Computed values

La<sub>4</sub>Ni<sub>3</sub>Sb<sub>8</sub> (Fmm2), Cd<sub>Sb</sub> defect (site 3 of 3), 1 in 16 by DFT (PBEsol) -> near-Fermi-level density of states (DOS, window half-width ≈ 0.4 eV) 0.588 states/eV per atom
AmClO (P4/nmm), (100)-oriented surface, 9.9 Å film by DFT (PBEsol) -> largest local spin magnetic moment μ<sub>spin</sub> 5.370 Bohr magnetons
Ga3NP2 (Imm2), (010) surface, 10.9 Å film by DFT (PBEsol) -> ionization energy 5.20 eV
Ge<sub>4</sub>La<sub>2</sub>RhRu (Pm) by PET-OMat-S (machine-learned potential) -> volume per atom 20.8 Å³ per atom
half-Heusler ErNiSb (F-43m) by PBEsol+SOC -> near-Fermi-level density of states (DOS, window half-width ≈ 0.2 eV) 2.429 states/eV per atom, largest local spin magnetic moment μ<sub>spin</sub> 2.493 Bohr magnetons, maximum absolute m<sub>orb</sub> over all atomic sites 3.241 Bohr magnetons
HfPd (Cmcm), Ag<sub>Pd</sub> defect, 1 in 12 by DFT (PBEsol) -> near-Fermi-level density of states (DOS, window half-width ≈ 0.4 eV) 0.763 states/eV per atom
MgZn2SSe2 (I-4m2) by DFT (PBEsol) -> heat of formation -0.88 eV per atom
PtSSe (Cm), sheet, 1 layer by HSE06+D3 (remark: doubtful) -> electron affinity 4.08 eV
Mo<sub>3</sub>P<sub>8</sub>Ta<sub>3</sub>W<sub>2</sub> (Pm), Va<sub>P</sub><sup>0</sup> defect (site 8 of 8), 32-atom cell, from the pure elements by DFT (PBEsol) -> ΔE<sub>f</sub> 3.63 eV
BC<sub>4</sub>CuN<sub>4</sub> (P-43m), Sb<sub>C</sub> defect, 1 in 16 by PBEsol+SOC (remark: doubtful) -> total magnetization of the cell 0.321 Bohr magnetons, largest local spin magnetic moment μ<sub>spin</sub> 0.079 Bohr magnetons, maximum absolute m<sub>orb</sub> over all atomic sites 0.000 Bohr magnetons
Ca<sub>2</sub>PdZn<sub>7</sub> (C222), Y<sub>Ca</sub> defect, 1 in 6 by r2SCAN meta-GGA -> lattice parameter a 5.785 Å, unit-cell parameter b 5.816 Å, unit cell dimension c 10.86 Å, average distance from the impurity site to the 16 nearest atoms 3.260 Å, relative variation of the volume per atom -0.695 %
YCu7O12 (Im-3), neutral Cu vacancy (6-fold site), 40-atom cell by DFT-LDA -> near-Fermi-level density of states (DOS, window half-width ≈ 0.4 eV) 0.476 states/eV per atom
NiTa<sub>8</sub> (I4/mmm) by SevenNet-l3i5 (machine-learned potential) -> C44 40.82 GPa, Poisson's ratio (Hill) 0.420, longitudinal wave speed c<sub>L</sub> in a polycrystal 4.113 km s⁻¹, transverse elastic wave velocity in the polycrystal 1.531 km s⁻¹, θ<sub>D</sub> from elastic constants 199.0 K
Fe<sub>3</sub>Ir<sub>3</sub>Ni (Cmcm) by PET-OMat-S (machine-learned potential) (remark: not the ground state) -> B<sub>0</sub> 145 GPa
zinc-blende InP (F-43m), Be substituting for In, 1 in 16 by PET-OMat-S (machine-learned potential) -> energy of substitution 0.37 eV
Bi<sub>2</sub>Cs<sub>2</sub>HgRb<sub>2</sub> (R-3m) by HSE06 hybrid DFT -> lattice parameter a 6.491 Å, unit cell dimension c 32.29 Å
Ag<sub>2</sub>Cl<sub>6</sub>Zr (R-3), (11-20)-oriented surface, 9.9 Å film by r2SCAN meta-GGA -> electron affinity 4.38 eV
SrCuMnSe3 (P21/m), (010) surface, 3.9 Å film by PBEsol+SOC -> near-Fermi-level density of states (DOS, window half-width ≈ 0.2 eV) 0.389 states/eV per atom, largest local spin magnetic moment μ<sub>spin</sub> 3.557 Bohr magnetons, maximum absolute m<sub>orb</sub> over all atomic sites 0.033 Bohr magnetons
AgBiCl<sub>6</sub>Rb<sub>2</sub> (I4/m), S<sub>Cl</sub> defect (4-fold site), 1 in 18 by HSE06 hybrid DFT (remark: doubtful: it includes the strain energy of another functional's geometry) -> energy of substitution 2.77 eV
F<sub>6</sub>Li<sub>2</sub>Pt (P4<sub>2</sub>/mnm), Va<sub>F</sub><sup>0</sup> defect (site 1 of 2), 36-atom cell, from the pure elements by HSE06 hybrid DFT (remark: doubtful: it includes the strain energy of another functional's geometry) -> ΔE<sub>f</sub> 3.06 eV
In<sub>2</sub>Rh<sub>3</sub>Ti (Cmmm) by DFT (PBEsol) -> volume per atom 15.7 Å³ per atom
As<sub>2</sub>Au<sub>3</sub>K<sub>3</sub> (R-3m), Mg<sub>Au</sub> defect, 1 in 12 by WC (remark: doubtful: it includes the strain energy of another functional's geometry) -> energy of substitution 0.06 eV
thortveitite-type Ge<sub>2</sub>O<sub>7</sub>Sc<sub>2</sub>, W<sub>Ge</sub> defect, 1 in 6 by r2SCAN+D3(BJ) (remark: doubtful: it includes the strain energy of another functional's geometry) -> energy of substitution 1.36 eV
CsZnBr₃ (C2/m, monoclinic) by DFT-LDA (remark: doubtful: it relaxed to a cell whose proportions differ from the given one's by over 8%; without LO-TO splitting) -> maximum zone-center phonon frequency (no LO-TO splitting) 254 cm⁻¹